LDA+SOC predicts that hafnium ditelluride (space group P-3m1) has a DOS near E_F (about ±0.2 eV) of 0.328 states/eV per atom and an average Fermi velocity of 5.122 10⁵ m/s.

r²SCAN predicts that PdO2F (space group C2221) has a DOS near E_F (about ±0.2 eV) of 0.456 states/eV per atom, a G_VRH of 27.34 GPa, a Young's modulus (Voigt–Reuss–Hill average) of 73.95 GPa, a Poisson's ratio from the Hill-averaged bulk and shear moduli of 0.352, a longitudinal sound velocity v_l (polycrystalline) of 4.592 km/s and an isotropic aggregate V_S of 2.193 km/s.

GGA-PBEsol gives inverse Heusler Mn2CoGe (uniaxial [110] strain of +1.2%) (remark: doubtful) a DOS near E_F (about ±0.2 eV) of 0.826 states/eV per atom, an average Fermi velocity of 1.239 10⁵ m/s, a near-E_F spin polarization of 97.11 %, a maximum site-projected spin moment of 2.646 Bohr magnetons, an energy relative to the unstrained structure of 1.185 meV atom⁻¹ and a stress along the uniaxial loading direction (positive for tension) of 2.946 GPa.

r²SCAN gives WCo2Zn (space group P4/mmm) a DOS near E_F (about ±0.2 eV) of 0.634 states/eV per atom and an average Fermi velocity of 4.536 10⁵ m/s.

r²SCAN gives Zr3IrCu2Al3 (space group P-62m) (at 12 GPa) a DOS near E_F (about ±0.2 eV) of 0.700 states/eV per atom.

GGA-PBEsol gives Ta2W4Mo (space group R-3m) (+2.4% uniaxial strain along [0001], other dimensions held) a DOS near E_F (about ±0.2 eV) of 0.381 states/eV per atom, an energy relative to the unstrained structure of 11.17 meV atom⁻¹ and a stress along the uniaxial loading direction (positive for tension) of 8.950 GPa.

HSE gives Mn2RhN (space group P-6m2) (remark: doubtful: a missing or small moment may come from starting with too little spin, or none) a DOS near E_F (about ±0.2 eV) of 0.740 states/eV per atom and an average Fermi velocity of 3.529 10⁵ m/s.

SCAN+rVV10 gives Sc2Cr2CSi2 (space group C2/m) a DOS near E_F (about ±0.2 eV) of 0.338 states/eV per atom.

MS-B86bl gives NbSnS2Se2 (space group R3m) (external pressure of 3 GPa) a DOS near E_F (about ±0.2 eV) of 0.631 states/eV per atom.

HSE predicts that Fe2WCSn (space group P4/mmm) (under biaxial strain of -2% in the (001) plane) has a DOS near E_F (about ±0.2 eV) of 0.330 states/eV per atom, a near-E_F spin polarization of -76.13 % and a maximum site-projected spin moment of 2.358 Bohr magnetons.

HSE predicts that Ni6In (space group R-3) (remark: doubtful: the cell isn't fully relaxed) has a DOS near E_F (about ±0.2 eV) of 0.387 states/eV per atom, a near-E_F spin polarization of -36.51 % and a maximum site-projected spin moment of 0.960 Bohr magnetons.

WC gives Sb6TeSe3 (space group Pm) a DOS near E_F (about ±0.2 eV) of 0.447 states/eV per atom.

HSE predicts that Y2Mn2Ga2B (space group C2/m) (+1% biaxial strain in the (100) plane) has a DOS near E_F (about ±0.2 eV) of 0.375 states/eV per atom, an energy relative to the unstrained structure of 2.086 meV atom⁻¹ and a half-trace of the in-plane stress tensor (compression negative) of 1.933 GPa.

PBEsol+D3(BJ)+SOC gives SrCaAu2Ga2 (space group P-3m1) (under uniaxial strain of -3% in the [0001] direction, other dimensions fixed) (remark: doubtful: the k-mesh, or the interpolation on it, may be too coarse) a DOS near E_F (about ±0.2 eV) of 0.550 states/eV per atom.

GGA-PBEsol predicts that Nb3Zr2W3 (space group Immm) has a DOS near E_F (about ±0.2 eV) of 1.080 states/eV per atom.

GGA-PBEsol gives ZnInF6 (space group R-3) (+1.2% uniaxial strain along [0001]) a DOS near E_F (about ±0.2 eV) of 1.073 states/eV per atom, an energy relative to the unstrained structure of 0.457 meV atom⁻¹ and a stress along the uniaxial loading direction (positive for tension) of 0.457 GPa.

LDA gives Cu2In5 (space group C2/m) a DOS near E_F (about ±0.2 eV) of 0.405 states/eV per atom.

r²SCAN gives TiSe (space group Pnma) a DOS near E_F (about ±0.2 eV) of 0.523 states/eV per atom.

BEEF-vdW predicts that Zr4GaSiC2 (space group P-6m2) (-1.2% biaxial strain in the (10-10) plane) has a DOS near E_F (about ±0.2 eV) of 0.358 states/eV per atom.

PBEsol+D3(BJ) predicts that famatinite-type Cu3AsSe4 has a DOS near E_F (about ±0.2 eV) of 0.306 states/eV per atom.

r²SCAN predicts that Ni4Re (space group I4/m) has a DOS near E_F (about ±0.2 eV) of 0.643 states/eV per atom.

HSE predicts that TaCr3Al2C2 (space group P3m1) has a DOS near E_F (about ±0.2 eV) of 0.311 states/eV per atom, a G_VRH of 149.5 GPa, a Young's modulus (Voigt–Reuss–Hill average) of 362.3 GPa, an elastic constant C11 of 401.4 GPa, an elastic constant C12 of 99.85 GPa and an elastic constant C13 of 131.6 GPa.

r²SCAN+rVV10 predicts that Rh7Ni2 (space group P-31m) has a DOS near E_F (about ±0.2 eV) of 1.290 states/eV per atom, a near-E_F spin polarization of 6.40 % and a maximum site-projected spin moment of 0.914 Bohr magnetons.

GGA-PBEsol predicts that SrAuAs (space group P-6m2) (-2.4% biaxial strain in the (0001) plane) has a DOS near E_F (about ±0.2 eV) of 0.305 states/eV per atom, an average Fermi velocity of 4.227 10⁵ m/s, an energy relative to the unstrained structure of 18.44 meV atom⁻¹ and a half-trace of the in-plane stress tensor (compression negative) of -5.231 GPa.